MgZn7Se8 (F-43m), Ge on Se's site, an ordered alloy, on the 16e site with 4 Zn neighbours at a mean 2.47 Å by r²SCAN -> dNN(Ge–Se) at q = +4 2.57 Å, germanium displacement from the lattice site in the +4 charge state 1.98 Å, dNN(Ge–Zn) at q = -1 2.35 Å, germanium displacement from the lattice site in the -1 charge state 0.07 Å, dNN(Ge–Zn) at q = -2 2.32 Å, germanium displacement from the lattice site in the -2 charge state 0.04 Å
hydroxylated (101) face of α-cristobalite SiO2 with 4.9 OH nm⁻² present as single silanols, band of the O-H stretch of OH bonded to Ga and Si (one mode per cell) at the reacting site after the step Ga-O-H* + HfCl4 → Ga-O-HfCl3* + HCl (earlier: GaMe3 binds at O-H and loses Me as CH4, then H2O replaces the grafted group's Me with OH, releasing CH4 (twice)), slab model with a cell area of 1.6 nm² by PBEsol (remark: such values missed their lab check in r2SCAN+rVV10; another conformer than in r2SCAN+rVV10; the product may have lower forms) -> ω_harm 3605 cm-1
AlNb3 (Pm-3n) by r²SCAN (remark: not checked against measurements) -> area-normalized bulk ballistic conductance G_bal/A along [001] at room temperature 0.964 ×10¹⁵ S/m²
(100)-oriented W surface (Im-3m), unreconstructed surface by RPBE on rescaled PBEsol geometries (remark: not checked against measurements) -> work function φ 4.0 eV; vs observed: work function 4.5 eV ((100) face, clean surface, generally accepted value)
fragmentation of surface-bound Al(CH3)Cl into AlCl and CH3 adsorbates on Al-terminated Al3Ta(110) after preadsorption of 9.3 × 10¹⁴ C atoms/cm², periodic surface cell of 1.4 square nanometres by RPBE//rev-vdW-DF2 (remark: the surface itself rearranges; the layer rearranges into a higher form than its reference, and a lower one may exist; an adsorbed state may be short-lived; the layer has a lower arrangement that the search missed; the search may have missed a lower arrangement of the layer; may include a further rebuilding of the surface; only an estimate, as no saddle converged) -> activation barrier relative to the adsorbed reactant 0.24 eV
a-InGaZnO (In:Ga:Zn = 2:1:3), O atom (bonded to 4 Zn; 3.41 Å from the defect) at an O vacancy holding one H (charge +1; as H on metal; the missing O was bonded to 2 In and 2 Zn; nearest metals Zn at 2.0 Å, In at 2.3 Å, In at 2.3 Å, Zn at 3.0 Å and Zn at 3.1 Å) by r²SCAN (remark: such values missed their lab check; a learned potential made the glass) -> NQCC C_Q for ¹⁷O 2.41 MHz, quadrupolar asymmetry 0.52
diamond cubic Si (Fd-3m), Au–In complex (Au_Si–In_Si), charge 0, spin 1, about C3v symmetry, nucleus: Si with 4 Si at 2.35 to 2.36 Å, 5.72 Å from the atom with the most spin, mean of 3 alike by PBEsol on HSE06 geometries (remark: the ground state is unsure) -> ∫(ρ↑ − ρ↓) dV over the atom's Voronoi cell 0.020 electrons
ClNa (Fm-3m), [110] tensile deformation with full transverse and shear relaxation by RPBE -> true axial stress σt under 18.8% tensile strain 3.29 GPa, true axial stress σt under 19.4% tensile strain 3.32 GPa, true axial stress σt under 20% tensile strain 3.37 GPa, true axial stress σt under 20.6% tensile strain 3.39 GPa
amorphous-phase W48B12N40, melt-and-quench method by r2SCAN on PBEsol geometries (remark: some light atoms bonded to each other; not fully relaxed; a learned potential made the glass) -> approximate W share of the PDOS at EF 88 %, approximate B share of the PDOS at EF 2 %, approximate N share of the PDOS at EF 10 %
tetragonal HfO2 (P42/nmc) with cation sites 3.12% occupied by Mg and O sites 1.56% vacant for compensation and 1.56% vacant uncompensated, no applied stress, one SQS realization with cell contents Hf31MgO62 by PBEsol (remark: not checked against measurements; the tetragonal cell is distorted, and is tetragonal only on average) -> shortest cell edge in the pseudocubic setting 5.047 Å, intermediate axis length of the pseudocubic unit cell 5.048 Å, maximum pseudocubic lattice parameter 5.152 Å
bare hexagonal La2O3(0001), F atom (bonded to 3 La of the surface; F-surface La 2.45 to 2.60 Å; one of 2 alike) of reacted NF3 (split into NO (with O from the slab, on La and O) and 3 × F (on La)), coverage 0.83 per nm² by r2SCAN ΔSCF on r2SCAN+rVV10 geometries (remark: its lab check passed, but had no case like this; other products may be lower; a little less sure, as it converged slowly) -> BE(F 1s) relative to E_vac of the surface prior to adsorption (single-line experimental calibration) 688.09 eV
a bilayer of GaSe-type GaInSe2 (Se-In-Ga-Se from the bottom) on SnSe2 in AbC AccA stacking, sites lettered from the bottom, anions in capitals, strained to a common lattice by rev-vdW-DF2 (remark: not checked against measurements) -> VBM relative to the vacuum level above -5.805 eV, conduction band edge with respect to the vacuum level above the slab -5.185 eV
Ti(OH)3F + H2O → Ti(OH)4 + HF (gas-phase protonolysis) by transition-state theory with Eckart tunneling on CCSD(T)//ωB97X-D3(BJ) (remark: the same calculation in ωB97M-V missed its lab check on rates; its basis overbinds saddles with such heavy atoms, so the barrier is probably too low) -> log₁₀ of the rate coefficient in cm³ molecule⁻¹ s⁻¹ at 100 °C in the high-pressure limit -18.6, log₁₀ of the rate coefficient in cm³ molecule⁻¹ s⁻¹ at 200 °C in the high-pressure limit -17.6, log₁₀ of the rate coefficient in cm³ molecule⁻¹ s⁻¹ at 300 °C in the high-pressure limit -16.9, log₁₀ of the rate coefficient in cm³ molecule⁻¹ s⁻¹ at 400 °C in the high-pressure limit -16.4
amorphous SrTiO3, reaction Ti-O + HF → Ti-F + H-O of one molecule with one Ti-O bond, at one 1.8 Å bond picked as typical, with the attacked Ti bonded to 4 O, and the leaving O to 1 Ti and 3 Sr at angles of 109°, 114° and 124° to the bond, before the molecule comes by r2SCAN+rVV10 (remark: a learned potential made the glass) -> net Bader charge of the titanium atom under attack 2.15 e, Bader charge on the leaving O atom -1.32 e
fifth transition state in the aqueous cleavage of the Si-N bond of SiF3-N(SiH3)2 (a cluster model of silicon nitride) by H2O2 (keeping its O-O bond), 3 further explicit waters, etchant at 1 mol/L, associative path; at this point: 3 H transfers by ωB97M-V/SMD//B3LYP-D4 -> Wiberg bond order (WBO) of the silicon–nitrogen bond to the leaving group 0.41, charge of the central Si in Knizia's intrinsic atomic orbital scheme 1.90 e, leaving N atom charge (IAO) -1.08 e
Cu2O (Pn-3m), substitutional Nb on the Cu site (Nb_Cu), at the chemical-potential limit giving the lowest formation energy, Δμ(Nb) = -6.19 eV, Δμ(Cu) = 0 eV (elemental references) by r2SCAN with HSE06 band edges (remark: not checked against measurements) -> formation energy in the 0 charge state with the Fermi level at the valence band maximum 6.25 eV, formation energy in the -1 charge state with the Fermi level at the valence band maximum 8.05 eV, formation energy in the -2 charge state with the Fermi level at the valence band maximum 9.99 eV, formation energy (EF = Eg/2) 6.25 eV